DFT results

HSE06+D3(BJ) run on Pt₅S₄Se₃Te₃ in P3m1, No. 156, neutral Te-on-S antisite defect (site 3 of 4), 45 atoms per supercell finished: density of states within about 0.4 eV of the Fermi level = 0.164 states/eV per atom
PBEsol run on Co₄NiCu₂ in R3m, No. 160 finished: density of states within about 0.4 eV of the Fermi level = 1.009 states/eV per atom, spin polarisation near the Fermi level = -62.17 %, largest spin moment on one atom = 1.685 μB